compound  space group  case  theory  remark  result
Zr₄MoN₄  I4/m, #87  -1.5% biaxial strain in the (001) plane  PET-MAD-S 1.6 (machine-learned potential)  -  average volume per atom 12.5 A^3/atom
MnFeIr₂Co₂Pb₂  P4̄m2, #115  on the lattice of MnFeIr2Co2Ga2  DFT-PBEsol  -  calculated band-gap energy 0.00 eV
Hf2ZrO  Cc  -0.5% biaxial strain in the (001) plane  hybrid DFT (HSE06)  -  calculated band-gap energy 0.00 eV
In₂B₂PSb₃  P4̄m2, #115  -  DFT (r2SCAN)  -  density of states N(E) averaged over approximately EF ± 0.2 eV 0.042 states/eV per atom; arithmetic mean of the Voigt and Reuss shear moduli 39.96 GPa; E_VRH 101.1 GPa; elastic constant C11 128.7 GPa; elastic constant C12 33.35 GPa; elastic constant C13 49.02 GPa
BaSr₂MgTe₄  P2/m, #10  -  WC  -  calculated band-gap energy 1.40 eV
HfMnC  P-62m  -  DFT (LDA)  doubtful: it includes the strain energy of another functional's geometry  E_f -0.42 eV atom⁻¹
KRhF₆  R3̄, #148  -1% biaxial strain in the (10-10) plane  hybrid DFT (HSE06)  -  magnetic moment 0.25 Bohr magnetons per atom
Sn₅S₂SeTe₂  I4mm, #107  -  DFT-PBEsol  -  average volume per atom 27.8 A^3/atom
In7GaN5Sb3  R3m  -  DFT (r2SCAN)  -  E_f 0.10 eV atom⁻¹
V3Cr5  Cmmm  -  DFT-PBEsol  -  length of lattice vector a 5.724 Å; lattice constant b 8.087 Å; lattice constant c 4.041 Å; theoretical density 7.329 g/cm3; nearest-neighbor distance averaged over all atoms 2.470 Å
KB₂BiO₆  R3̄, #148  -  DFT-PBEsol  -  wavenumber of the lowest-lying optical phonon at the Brillouin zone centre (negative if imaginary) 107.5 cm⁻¹; relative permittivity εr (electronic contribution, averaged over directions) 3.936; mean long-wavelength refractive index 1.984; optical anisotropy Δn (ne − no) -0.517
MgCo4Zn3  P4/mmm  -  TM  -  magnetic moment 0.73 Bohr magnetons per atom